Simulation summary

nadorite (PbSbO2Cl) by r2SCAN -> per-atom electron population of the occupied Sb(5p) states 1.5, Sb 5p-band center vs. VBM (occupied states) -3.68 eV, per-atom electron population of the occupied O(2p) states 5.0, O 2p-band center vs. VBM (occupied states) -3.43 eV, per-atom electron population of the occupied Cl(3p) states 5.5, Cl 3p-band center vs. VBM (occupied states) -2.27 eV
tetragonal CuHg2BS4 in I-4, tetragonal by r2SCAN -> per-atom electron population of the occupied Cu(3d) states 9.8, Cu 3d-band center vs. VBM (occupied states) -1.61 eV, per-atom electron population of the occupied Hg(5d) states 10, Hg 5d-band center vs. VBM (occupied states) -7.11 eV, per-atom electron population of the occupied B(2p) states 2.3, per-atom electron population of the occupied S(3p) states 4.7
La5RuAg2 in Pbam by r2SCAN -> per-atom electron population of the occupied Ag(4d) states 9.7, band center ε_4d − EF of occupied Ag states -5.16 eV
NaAuSnTe2 in P2/c by r2SCAN+rVV10 -> per-atom electron population of the occupied Au(5d) states 9.6, band center ε_5d − EF of occupied Au states -4.85 eV, per-atom electron population of the occupied Sn(5s) states 1.8, band center ε_5s − EF of occupied Sn states -6.72 eV, per-atom electron population of the occupied Sn(5p) states 2.1, per-atom electron population of the occupied Te(5s) states 1.8
monoclinic RbFeCrS3 in P21/m, monoclinic by r2SCAN -> per-atom electron population of the occupied Rb(4p) states 6.0, band center ε_4p − EF of occupied Rb states -11.68 eV, per-atom electron population of the occupied Fe(3d) states 6.4, band center ε_3d − EF of occupied Fe states -3.47 eV, per-atom electron population of the occupied Cr(3d) states 4.7, band center ε_3d − EF of occupied Cr states -2.74 eV
monoclinic La2Cu2In3 in C2/m, monoclinic by r2SCAN -> per-atom electron population of the occupied La(5d) states 2.2, band center ε_5d − EF of occupied La states -1.81 eV, per-atom electron population of the occupied La(4f) states 0.1, band center ε_4f − EF of occupied La states -1.42 eV, per-atom electron population of the occupied Cu(3d) states 9.7, band center ε_3d − EF of occupied Cu states -3.19 eV
monoclinic BaCuRuF7 in Cc, monoclinic by r2SCAN -> per-atom electron population of the occupied Ba(5p) states 6.0, Ba 5p-band center vs. VBM (occupied states) -11.79 eV, per-atom electron population of the occupied Cu(3d) states 9.2, Cu 3d-band center vs. VBM (occupied states) -2.43 eV, per-atom electron population of the occupied Ru(4d) states 6.0, Ru 4d-band center vs. VBM (occupied states) -2.47 eV
orthorhombic CoVSe3 in Ama2, orthorhombic by r2SCAN+rVV10 -> per-atom electron population of the occupied Co(3d) states 7.5, Co 3d-band center vs. VBM (occupied states) -2.79 eV, per-atom electron population of the occupied V(3d) states 3.8, V 3d-band center vs. VBM (occupied states) -2.07 eV, per-atom electron population of the occupied Se(4p) states 4.5, Se 4p-band center vs. VBM (occupied states) -3.17 eV
FePd4Cu3 in C2/m by r2SCAN -> per-atom electron population of the occupied Fe(3d) states 6.4, band center ε_3d − EF of occupied Fe states -3.74 eV, per-atom electron population of the occupied Pd(4d) states 9.4, band center ε_4d − EF of occupied Pd states -3.05 eV, per-atom electron population of the occupied Cu(3d) states 9.8, band center ε_3d − EF of occupied Cu states -2.48 eV
monoclinic Ca3OSe2 in C2/c, monoclinic by r2SCAN -> per-atom electron population of the occupied O(2p) states 5.4, O 2p-band center vs. VBM (occupied states) -1.84 eV, per-atom electron population of the occupied Se(4p) states 5.4, Se 4p-band center vs. VBM (occupied states) -1.22 eV
trigonal InMoO4 in P-3m1, trigonal by r2SCAN+U -> per-atom electron population of the occupied In(5s) states 1.2, In 5s-band center vs. VBM (occupied states) -1.90 eV, per-atom electron population of the occupied In(5p) states 0.5, In 5p-band center vs. VBM (occupied states) -4.21 eV, per-atom electron population of the occupied Mo(4d) states 3.4, Mo 4d-band center vs. VBM (occupied states) -4.45 eV
triclinic Ba7Ta3O15 in P1, triclinic by r2SCAN -> per-atom electron population of the occupied Ba(5p) states 5.9, Ba 5p-band center vs. VBM (occupied states) -10.69 eV, per-atom electron population of the occupied Ta(5d) states 2.5, Ta 5d-band center vs. VBM (occupied states) -3.07 eV, per-atom electron population of the occupied O(2p) states 5.1, O 2p-band center vs. VBM (occupied states) -1.76 eV
orthorhombic CaNb2S4 in Pbcm, orthorhombic by r2SCAN -> per-atom electron population of the occupied Nb(4d) states 4.2, per-atom electron population of the occupied S(3p) states 4.7, S 3p-band center vs. VBM (occupied states) -4.47 eV
KLiPbF6 in P-31c by r2SCAN -> per-atom electron population of the occupied K(3p) states 6.0, K 3p-band center vs. VBM (occupied states) -8.46 eV, per-atom electron population of the occupied Pb(6s) states 0.8, Pb 6s-band center vs. VBM (occupied states) -5.35 eV, per-atom electron population of the occupied Pb(6p) states 0.7, Pb 6p-band center vs. VBM (occupied states) -2.22 eV
cubic PdAg2Au in F-43m, cubic by r2SCAN -> per-atom electron population of the occupied Pd(4d) states 9.5, band center ε_4d − EF of occupied Pd states -2.17 eV, per-atom electron population of the occupied Ag(4d) states 9.9, band center ε_4d − EF of occupied Ag states -4.52 eV, per-atom electron population of the occupied Au(5d) states 9.8, band center ε_5d − EF of occupied Au states -4.15 eV
triclinic C25H35NO4 in P1, triclinic by r2SCAN+rVV10 -> per-atom electron population of the occupied C(2p) states 2.9, C 2p-band center vs. VBM (occupied states) -4.98 eV, per-atom electron population of the occupied H(1s) states 0.7, H 1s-band center vs. VBM (occupied states) -5.24 eV, per-atom electron population of the occupied O(2p) states 4.6, O 2p-band center vs. VBM (occupied states) -4.20 eV
monoclinic Tl3MoF7 in Cm, monoclinic by r2SCAN+U -> per-atom electron population of the occupied F(2p) states 5.6, F 2p-band center vs. VBM (occupied states) -4.08 eV
Ca2Mg3In2 in C2/m by r2SCAN -> per-atom electron population of the occupied In(5s) states 1.6, band center ε_5s − EF of occupied In states -5.58 eV, per-atom electron population of the occupied In(5p) states 3.5, band center ε_5p − EF of occupied In states -1.89 eV
monoclinic Au6Sn2Bi in C2/c, monoclinic by r2SCAN -> per-atom electron population of the occupied Au(5d) states 9.7, band center ε_5d − EF of occupied Au states -4.53 eV, per-atom electron population of the occupied Sn(5s) states 1.7, band center ε_5s − EF of occupied Sn states -7.31 eV, per-atom electron population of the occupied Sn(5p) states 2.7, band center ε_5p − EF of occupied Sn states -3.62 eV
ScVMn4 in R3m by r2SCAN -> per-atom electron population of the occupied Sc(3d) states 2.0, band center ε_3d − EF of occupied Sc states -1.92 eV, per-atom electron population of the occupied V(3d) states 3.9, band center ε_3d − EF of occupied V states -1.64 eV, per-atom electron population of the occupied Mn(3d) states 5.7, band center ε_3d − EF of occupied Mn states -2.98 eV
tetragonal SrPd2GeSb in P4/nmm, tetragonal by r2SCAN -> per-atom electron population of the occupied Sb(5s) states 1.6, band center ε_5s − EF of occupied Sb states -9.81 eV, per-atom electron population of the occupied Sb(5p) states 3.8, band center ε_5p − EF of occupied Sb states -3.21 eV
hexagonal Y6NiTe2 in P-62m, hexagonal by r2SCAN+rVV10 -> per-atom electron population of the occupied Y(4d) states 2.2, band center ε_4d − EF of occupied Y states -1.64 eV, per-atom electron population of the occupied Ni(3d) states 8.8, band center ε_3d − EF of occupied Ni states -2.06 eV, per-atom electron population of the occupied Te(5s) states 1.6, band center ε_5s − EF of occupied Te states -12.59 eV
KUAu2Sb2 in P-3m1 by r2SCAN+rVV10 -> per-atom electron population of the occupied Au(5d) states 9.6, band center ε_5d − EF of occupied Au states -5.04 eV, per-atom electron population of the occupied Sb(5s) states 1.6, band center ε_5s − EF of occupied Sb states -9.45 eV, per-atom electron population of the occupied Sb(5p) states 3.9, band center ε_5p − EF of occupied Sb states -2.66 eV
cubic Nd4Sb3 in I-43d, cubic by r2SCAN+rVV10 -> per-atom electron population of the occupied Nd(5d) states 2.3, band center ε_5d − EF of occupied Nd states -2.14 eV, per-atom electron population of the occupied Sb(5s) states 1.5, band center ε_5s − EF of occupied Sb states -9.51 eV, per-atom electron population of the occupied Sb(5p) states 3.7, band center ε_5p − EF of occupied Sb states -2.76 eV